Relaxed structures from a DFT study of S on As's site next to a vacancy of In in InGaAs2 (P-4m2); In and Ga in alternate (001) planes (the real alloy is mostly random)

They can include metastable forms, forms that only their symmetry keeps from distorting, and reference structures, such as a clean host or a free molecule. Many lattices were held, and may come from another functional. Learned potentials proposed many of the starting structures, and made any amorphous part.

A supercell with the defect (107 As, 54 Ga, 53 In and 1 S atoms, charge -2), relaxed in r2SCAN:
215
Lattice="12.459 -12.459 0 12.459 12.459 0 0 0 17.7673" pbc="T T T"
As 12.458 -10.375 1.603
As 8.31 -6.223 1.601
As 12.459 -6.227 1.608
As 16.612 -6.229 1.605
As 4.154 -2.073 1.601
As 8.309 -2.077 1.6
As 12.459 -2.075 1.607
As 16.612 -2.073 1.605
As 20.765 -2.073 1.607
As 4.153 2.072 1.601
As 8.307 2.074 1.606
As 12.457 2.072 1.6
As 16.612 2.084 1.603
As 20.766 2.082 1.611
As 8.306 6.229 1.606
As 12.459 6.229 1.596
As 16.613 6.234 1.602
As 12.46 10.388 1.599
Ga 10.381 -10.377 2.97
Ga 6.235 -6.233 2.952
Ga 10.38 -6.229 2.964
Ga 14.534 -6.234 2.964
Ga 2.079 -2.074 2.953
Ga 6.235 -2.078 2.951
Ga 10.379 -2.082 2.963
Ga 14.533 -2.077 2.963
Ga 18.687 -2.077 2.963
Ga 2.076 2.078 2.961
Ga 6.23 2.071 2.961
Ga 10.381 2.066 2.966
Ga 14.534 2.07 2.96
Ga 18.689 2.076 2.964
Ga 6.228 6.225 2.962
Ga 10.384 6.223 2.959
Ga 14.536 6.223 2.953
Ga 10.384 10.384 2.961
As 10.374 -8.299 4.334
As 14.53 -8.309 4.327
As 6.232 -4.154 4.307
As 10.385 -4.154 4.325
As 14.534 -4.154 4.319
As 18.687 -4.155 4.318
As 2.075 -0.001 4.32
As 6.234 -0.005 4.319
As 10.374 -0.009 4.332
As 14.53 -0.002 4.327
As 18.685 0 4.323
As 22.84 0.001 4.323
As 6.226 4.149 4.321
As 10.381 4.148 4.321
As 14.534 4.152 4.318
As 18.695 4.155 4.32
As 10.381 8.304 4.316
As 14.525 8.305 4.305
In 12.458 -12.44 5.937
In 12.452 -8.279 5.946
In 8.299 -4.148 5.933
In 12.463 -4.15 5.945
In 16.609 -4.15 5.932
In 20.763 -4.149 5.931
In 4.158 0.002 5.928
In 12.452 -0.018 5.945
In 16.61 0.008 5.94
In 20.762 0.022 5.938
In 8.303 4.141 5.936
In 12.458 4.144 5.934
In 4.151 4.152 5.938
In 16.617 4.157 5.927
In 12.458 8.31 5.927
In 16.607 8.308 5.901
In 8.297 -8.263 5.957
In 8.296 -0.034 5.954
As 12.454 -10.365 7.544
As 16.608 -6.227 7.542
As 4.144 -2.087 7.527
As 16.608 -2.074 7.542
As 20.764 -2.067 7.538
As 4.158 2.071 7.545
As 8.308 2.063 7.54
As 12.454 2.07 7.542
As 16.617 2.09 7.545
As 20.768 2.1 7.543
As 8.305 6.228 7.537
As 12.456 6.231 7.534
As 16.603 6.245 7.527
As 12.455 10.389 7.535
As 8.311 -6.192 7.574
As 12.436 -6.214 7.56
As 8.31 -2.103 7.573
As 12.438 -2.084 7.558
Ga 14.533 -10.376 8.894
Ga 10.379 -10.337 8.918
Ga 6.214 -6.165 8.887
Ga 14.519 -6.216 8.891
Ga 2.075 -2.075 8.886
Ga 6.213 -2.139 8.886
Ga 14.519 -2.093 8.891
Ga 18.685 -2.065 8.895
Ga 22.84 -2.068 8.896
Ga 6.238 2.02 8.903
Ga 10.38 2.033 8.913
Ga 14.533 2.067 8.893
Ga 18.697 2.133 8.906
Ga 6.226 6.216 8.893
Ga 10.381 6.22 8.894
Ga 14.534 6.223 8.885
Ga 10.387 -6.086 9.002
Ga 10.388 -2.216 8.996
As 14.523 -8.3 10.246
S 6.24 -4.152 10.181
As 18.672 -4.154 10.245
As 2.084 0.001 10.243
As 10.352 -0.041 10.247
As 14.524 -0.007 10.245
As 18.689 0.029 10.242
As 22.841 0.015 10.242
As 6.229 4.124 10.24
As 10.382 4.138 10.241
As 14.542 4.15 10.243
As 10.392 8.305 10.244
As 14.575 8.303 10.237
As 10.351 -8.26 10.253
As 14.467 -4.154 10.263
As 6.272 -0.062 10.264
As 18.73 4.218 10.266
As 10.01 -4.145 10.451
In 12.462 -12.441 11.85
In 16.605 -8.309 11.846
In 4.235 -4.15 11.804
In 12.267 -4.151 11.767
In 20.76 -4.15 11.848
In 16.567 -4.15 11.838
In 4.177 -0.016 11.84
In 12.429 -0.033 11.848
In 16.604 0.01 11.846
In 12.462 4.142 11.849
In 16.635 4.175 11.84
In 12.486 8.309 11.841
In 12.431 -8.266 11.851
In 20.765 0.044 11.855
In 8.306 4.114 11.853
In 8.327 -8.111 11.957
In 8.329 -0.188 11.951
As 8.319 -5.862 13.279
As 8.325 -2.445 13.257
As 4.228 -2.091 13.443
As 12.425 -2.107 13.449
As 20.768 -2.06 13.445
As 8.307 2.021 13.433
As 4.161 2.069 13.449
As 12.456 2.063 13.449
As 20.766 2.136 13.436
As 8.309 6.217 13.444
As 12.477 6.231 13.448
As 16.689 6.25 13.445
As 12.477 10.387 13.448
As 12.456 -10.363 13.451
As 12.421 -6.192 13.453
As 16.602 -6.226 13.452
As 16.603 -2.073 13.451
As 16.621 2.09 13.45
Ga 6.397 -6.224 14.741
Ga 10.262 -6.22 14.73
Ga 6.4 -2.098 14.73
Ga 10.264 -2.1 14.721
Ga 10.371 -10.368 14.805
Ga 14.499 -6.225 14.783
Ga 2.123 -2.095 14.772
Ga 14.501 -2.086 14.782
Ga 18.686 -2.078 14.799
Ga 2.078 2.073 14.795
Ga 6.247 2.057 14.804
Ga 10.371 2.054 14.802
Ga 14.537 2.074 14.795
Ga 18.706 2.087 14.806
Ga 6.227 6.223 14.798
Ga 10.391 6.222 14.799
Ga 14.583 6.243 14.77
Ga 10.391 10.382 14.799
As 10.375 -8.287 16.141
As 6.239 -4.156 16.14
As 10.387 -4.156 16.141
As 2.093 -0.014 16.141
As 6.243 -0.026 16.135
As 10.375 -0.029 16.133
As 14.553 4.163 16.139
As 18.701 4.167 16.144
As 14.531 -8.305 16.151
As 14.527 -4.155 16.157
As 18.689 -4.156 16.155
As 14.531 -0.005 16.15
As 18.69 0 16.154
As 22.844 0.001 16.152
As 6.232 4.146 16.153
As 10.386 4.145 16.151
As 10.386 8.303 16.153
As 14.557 8.304 16.152
In 12.443 -8.295 17.75
In 8.315 -4.151 17.738
In 0.012 0.006 17.75
In 4.176 -0.004 17.745
In 8.311 0.001 17.748
In 12.441 -0.007 17.746
In 12.472 4.151 17.748
In 16.632 4.161 17.749
In 12.474 8.309 17.75
In 8.311 -8.304 17.755
In 16.609 -8.307 17.756
In 12.435 -4.151 17.753
In 16.603 -4.15 17.757
In 4.188 -4.149 17.75
In 16.607 0.005 17.756
In 20.768 0.007 17.763
In 8.309 4.15 17.76
In 8.308 8.308 17.762
